Simulation summary

LAK run on NbW3S4Se4 (No. 187) (remark: doubtful: it includes the strain energy of another functional's geometry) finished: formation energy = -0.73 eV per atom